Simulation summary

Crystal & Case & Theory & Remark & Result \\
\hline
amorphous In-Ga-Zn oxide (In:Ga:Zn = 1:1:2) & hydroxyl's O at interstitial H (charge +1) & LAK with a full core hole on r²SCAN geometries & such values missed their lab check; a learned potential made the glass; some sites include a lasting rearrangement of the glass & O K-edge XAS onset energy averaged over 34 sites (at a cross section of 0.25 Mb, broadened by 1 eV, aligned to the experimental ZnO peak) 533.45 eV; lowest O K-edge XAS onset energy among 34 sites (at a cross section of 0.25 Mb, broadened by 1 eV, aligned to the experimental ZnO peak) 532.64 eV; maximum O K-edge absorption onset over 34 sites (cross-section threshold 0.25 Mb, 1 eV broadening, calibrated to the measured ZnO peak) 534.36 eV; 1σ(E_onset) for O K-edge absorption over 34 sites 0.46 eV; average O K-edge NEXAFS onset energy (4 sites each bonded to 1 Ga and 1 Zn, 0.25 Mb cross-section criterion, 1 eV broadening, aligned using the experimental ZnO peak) 533.79 eV; average O K-edge NEXAFS onset energy (7 sites each bonded to 2 In and 1 Zn, 0.25 Mb cross-section criterion, 1 eV broadening, aligned using the experimental ZnO peak) 533.22 eV \\
indium zinc oxide (amorphous, 1 In per 5 Zn) & O atom (of a hydroxyl; neighbours Zn at 1.95 Å (which has 4 O), Zn at 2.07 Å (4 O), Zn at 2.17 Å (4 O); H at 1.011 Å; 1.01 Å from the defect) at interstitial H (charge +1; as a hydroxyl; nearest metals Zn at 2.3 Å, Zn at 2.4 Å, Zn at 2.8 Å, Zn at 2.8 Å and Zn at 2.8 Å), broadening of 1 eV, energy axis shifted so the ZnO peak matches experiment & r²SCAN with a full core hole & such values missed their lab check; a learned potential made the glass & E_onset (O K-edge, σ = 0.25 Mb) 533.40 eV; normalized first moment of the O K-edge XAS spectrum over 528–548 eV 539.59 eV; O K-edge XAS peak position (1st of 2 peaks) 535.3 eV; O K-edge NEXAFS peak energy (2nd peak out of 2) 539.4 eV \\
low-density amorphous structure of InGaZnO4 at 5.53 grams per cubic centimetre & mean spectrum of 8 random O atoms, defect-free quenched configuration #8, spectral broadening 1 eV, measured ZnO peak used as the energy calibration standard & LAK with a full core hole on r²SCAN geometries & such values missed their lab check; a learned potential made the glass & E_onset (O K-edge, σ = 0.25 Mb) 532.12 eV; normalized first moment of the O K-edge XAS spectrum over 528–548 eV 538.55 eV; O K-edge NEXAFS peak energy (sole peak) 534.5 eV \\
amorphous 2:1:3 indium-gallium-zinc oxide & O atom (of a hydroxyl; neighbours Zn at 1.93 Å (which has 5 O), In at 2.10 Å (6 O); H at 0.973 Å; 0.97 Å from the defect) at interstitial H (charge +1; as a hydroxyl; nearest metals Zn at 2.6 Å, Ga at 2.8 Å, In at 2.8 Å, In at 2.8 Å and Ga at 2.9 Å), broadening of 1 eV, energy axis shifted so the ZnO peak matches experiment & LAK with a full core hole on r²SCAN geometries & such values missed their lab check; a learned potential made the glass; includes a lasting rearrangement of the glass & E_onset (O K-edge, σ = 0.25 Mb) 533.47 eV; normalized first moment of the O K-edge XAS spectrum over 528–548 eV 539.52 eV; O K-edge XAS peak position (1st of 2 peaks) 538.3 eV; O K-edge NEXAFS peak energy (2nd peak out of 2) 541.6 eV \\
gallium zinc oxide (amorphous, 1 Ga per 1 Zn) & O atom (neighbours Ga at 1.84 Å (which has 4 O), Ga at 1.89 Å (4 O), Zn at 2.03 Å (4 O)), defect-free quenched configuration #8, spectral broadening 1 eV, measured ZnO peak used as the energy calibration standard & r²SCAN with a full core hole & such values missed their lab check; a learned potential made the glass & E_onset (O K-edge, σ = 0.25 Mb) 532.59 eV; normalized first moment of the O K-edge XAS spectrum over 528–548 eV 538.58 eV; O K-edge XAS peak position (1st of 3 peaks) 534.6 eV; O K-edge NEXAFS peak energy (2nd peak out of 3) 537.5 eV; O K-edge absorption peak energy (3rd of 3 peaks) 542.4 eV \\
amorphous In-Ga oxide (In:Ga = 1:1) & mean spectrum of 8 random O atoms, defect-free, quenched sample 6, 1 eV broadening, energy scale calibrated to ZnO's measured peak & r²SCAN with a full core hole & such values missed their lab check; a learned potential made the glass & E_onset (O K-edge, σ = 0.25 Mb) 531.98 eV; normalized first moment of the O K-edge XAS spectrum over 528–548 eV 538.42 eV; O K-edge XAS peak position (1st of 2 peaks) 534.1 eV; O K-edge NEXAFS peak energy (2nd peak out of 2) 536.6 eV \\
indium zinc oxide (amorphous, 1 In per 3 Zn) & O atom (neighbours Zn at 1.92 Å (which has 4 O), Zn at 1.93 Å (4 O), In at 2.06 Å (5 O), Zn at 2.32 Å (4 O); 3.52 Å from the defect) at an O vacancy (charge +2; the missing O was bonded to 2 In and 1 Zn; nearest metals In at 2.4 Å, In at 2.4 Å, Zn at 2.7 Å, Zn at 3.0 Å and Zn at 3.4 Å), broadening of 1 eV, energy axis shifted so the ZnO peak matches experiment & LAK with a full core hole on r²SCAN geometries & such values missed their lab check; a learned potential made the glass & E_onset (O K-edge, σ = 0.25 Mb) 531.59 eV; normalized first moment of the O K-edge XAS spectrum over 528–548 eV 538.48 eV; O K-edge XAS peak position (1st of 3 peaks) 533.9 eV; O K-edge NEXAFS peak energy (2nd peak out of 3) 536.7 eV; O K-edge absorption peak energy (3rd of 3 peaks) 540.6 eV \\
amorphous 3:1:2 indium-gallium-zinc oxide & O atom (neighbours Ga at 1.83 Å (which has 4 O), In at 2.11 Å (5 O), Zn at 2.18 Å (4 O), In at 2.33 Å (6 O); 1.65 Å from the defect) at an O vacancy (charge +2; the missing O was bonded to 1 In, 2 Ga and 1 Zn; nearest metals Zn at 2.2 Å, Ga at 2.3 Å, Ga at 2.4 Å, In at 2.5 Å and Zn at 3.4 Å), broadening of 1 eV, energy axis shifted so the ZnO peak matches experiment & r²SCAN with a full core hole & such values missed their lab check; a learned potential made the glass & E_onset (O K-edge, σ = 0.25 Mb) 532.20 eV; normalized first moment of the O K-edge XAS spectrum over 528–548 eV 538.38 eV; O K-edge XAS peak position (1st of 3 peaks) 534.7 eV; O K-edge NEXAFS peak energy (2nd peak out of 3) 537.0 eV; O K-edge absorption peak energy (3rd of 3 peaks) 543.7 eV \\
gallium zinc oxide (amorphous, 2 Ga per 1 Zn) & O atom (neighbours Ga at 1.86 Å (which has 5 O), Ga at 1.87 Å (4 O), Ga at 1.94 Å (4 O)), defect-free quenched configuration #3, spectral broadening 1 eV, measured ZnO peak used as the energy calibration standard & r²SCAN with half a core hole & such values missed their lab check; a learned potential made the glass & E_onset (O K-edge, σ = 0.25 Mb) 532.87 eV; normalized first moment of the O K-edge XAS spectrum over 528–548 eV 539.37 eV; O K-edge XAS peak position (1st of 3 peaks) 535.3 eV; O K-edge NEXAFS peak energy (2nd peak out of 3) 538.4 eV; O K-edge absorption peak energy (3rd of 3 peaks) 545.8 eV \\
indium gallium oxide (amorphous, 3 In per 1 Ga) & O atom (neighbours Ga at 1.87 Å (which has 4 O), Ga at 1.94 Å (3 O), In at 2.21 Å (6 O); 3.27 Å from the defect) at an O vacancy (charge 0; the missing O was bonded to 2 In and 2 Ga; nearest metals Ga at 1.5 Å, Ga at 1.7 Å, In at 2.5 Å, In at 2.7 Å and In at 3.6 Å), broadening of 1 eV, energy axis shifted so the ZnO peak matches experiment & r²SCAN with half a core hole & such values missed their lab check; a learned potential made the glass & E_onset (O K-edge, σ = 0.25 Mb) 532.06 eV; normalized first moment of the O K-edge XAS spectrum over 528–548 eV 538.84 eV; O K-edge XAS peak position (1st of 4 peaks) 534.6 eV; O K-edge NEXAFS peak energy (2nd peak out of 4) 537.3 eV; O K-edge absorption peak energy (3rd of 4 peaks) 540.1 eV; E_peak (O K-edge XAS, peak 4 of 4) 544.8 eV \\
amorphous In-Ga-Zn oxide (In:Ga:Zn = 3:1:1) & O atom (of those within 4 Å) whose 1s level changes most at an O vacancy (charge +2) & r²SCAN with half a core hole & such values missed their lab check; a learned potential made the glass; some sites aren't minima in HSE06; some sites include a lasting rearrangement of the glass & O K-edge XAS onset energy averaged over 34 sites (at a cross section of 0.25 Mb, broadened by 1 eV, aligned to the experimental ZnO peak) 531.55 eV; lowest O K-edge XAS onset energy among 34 sites (at a cross section of 0.25 Mb, broadened by 1 eV, aligned to the experimental ZnO peak) 530.54 eV; maximum O K-edge absorption onset over 34 sites (cross-section threshold 0.25 Mb, 1 eV broadening, calibrated to the measured ZnO peak) 532.63 eV; 1σ(E_onset) for O K-edge absorption over 34 sites 0.56 eV; site-averaged O K-edge XANES onset energy (5 sites with 2 In, 1 Ga, and 1 Zn nearest neighbors, 0.25 Mb cross-section criterion, 1 eV broadening, energy scale aligned with the measured ZnO peak) 531.63 eV \\
amorphous 10:1:1 indium-gallium-zinc oxide & O atom (neighbours In at 2.07 Å (which has 5 O), In at 2.12 Å (5 O), In at 2.18 Å (6 O), In at 2.22 Å (6 O)), defect-free quenched configuration #6, spectral broadening 1 eV, measured ZnO peak used as the energy calibration standard & r²SCAN with a full core hole & such values missed their lab check; a learned potential made the glass & E_onset (O K-edge, σ = 0.25 Mb) 531.93 eV; normalized first moment of the O K-edge XAS spectrum over 528–548 eV 538.47 eV; O K-edge XAS peak position (1st of 3 peaks) 533.5 eV; O K-edge NEXAFS peak energy (2nd peak out of 3) 536.5 eV; O K-edge absorption peak energy (3rd of 3 peaks) 539.3 eV \\
amorphous 2:2:1 indium-gallium-zinc oxide & O atom (of a hydroxyl; neighbours In at 2.32 Å (which has 6 O), In at 2.34 Å (5 O), In at 2.35 Å (6 O); H at 0.989 Å; 0.99 Å from the defect) at interstitial H (charge +1; as a hydroxyl; nearest metals In at 2.7 Å, Zn at 2.9 Å, In at 3.0 Å, Zn at 3.0 Å and In at 3.0 Å), broadening of 1 eV, energy axis shifted so the ZnO peak matches experiment & LAK with a full core hole on r²SCAN geometries & such values missed their lab check; a learned potential made the glass; includes a lasting rearrangement of the glass & E_onset (O K-edge, σ = 0.25 Mb) 532.73 eV; normalized first moment of the O K-edge XAS spectrum over 528–548 eV 539.36 eV; O K-edge XAS peak position (1st of 3 peaks) 533.8 eV; O K-edge NEXAFS peak energy (2nd peak out of 3) 537.6 eV; O K-edge absorption peak energy (3rd of 3 peaks) 546.2 eV \\
amorphous 3:2:1 indium-gallium-zinc oxide & O atom (neighbours Zn at 1.95 Å (which has 5 O), In at 2.02 Å (5 O), In at 2.34 Å (6 O); 1.89 Å from the defect) at an O vacancy (charge +2; the missing O was bonded to 3 In and 1 Ga; nearest metals In at 2.1 Å, In at 2.5 Å, In at 2.5 Å, Ga at 2.8 Å and Ga at 3.7 Å), broadening of 1 eV, energy axis shifted so the ZnO peak matches experiment & r²SCAN with half a core hole & such values missed their lab check; a learned potential made the glass & E_onset (O K-edge, σ = 0.25 Mb) 530.49 eV; normalized first moment of the O K-edge XAS spectrum over 528–548 eV 538.23 eV; O K-edge XAS peak position (1st of 3 peaks) 532.9 eV; O K-edge NEXAFS peak energy (2nd peak out of 3) 538.9 eV; O K-edge absorption peak energy (3rd of 3 peaks) 543.1 eV \\
indium zinc oxide (amorphous, 1 In per 2 Zn) & O atom (neighbours Zn at 1.91 Å (which has 3 O), Zn at 1.95 Å (4 O), Zn at 2.00 Å (4 O), Zn at 2.07 Å (5 O); 2.73 Å from the defect) at an O vacancy (charge 0; the missing O was bonded to 1 In and 3 Zn; nearest metals In at 1.9 Å, Zn at 2.0 Å, Zn at 2.5 Å, Zn at 2.6 Å and Zn at 3.3 Å), broadening of 1 eV, energy axis shifted so the ZnO peak matches experiment & r²SCAN with half a core hole & such values missed their lab check; a learned potential made the glass; the structure isn't a minimum in HSE06; includes a lasting rearrangement of the glass & E_onset (O K-edge, σ = 0.25 Mb) 532.00 eV; normalized first moment of the O K-edge XAS spectrum over 528–548 eV 538.87 eV; O K-edge XAS peak position (1st of 3 peaks) 535.0 eV; O K-edge NEXAFS peak energy (2nd peak out of 3) 536.9 eV; O K-edge absorption peak energy (3rd of 3 peaks) 540.8 eV \\
indium zinc oxide (amorphous, 1 In per 1 Zn) & O atom (neighbours Zn at 1.97 Å (which has 4 O), In at 2.07 Å (6 O), Zn at 2.08 Å (4 O), In at 2.31 Å (6 O)), defect-free quenched configuration #5, spectral broadening 1 eV, measured ZnO peak used as the energy calibration standard & r²SCAN with half a core hole & such values missed their lab check; a learned potential made the glass & E_onset (O K-edge, σ = 0.25 Mb) 531.59 eV; normalized first moment of the O K-edge XAS spectrum over 528–548 eV 538.31 eV; O K-edge XAS peak position (1st of 2 peaks) 534.9 eV; O K-edge NEXAFS peak energy (2nd peak out of 2) 537.7 eV \\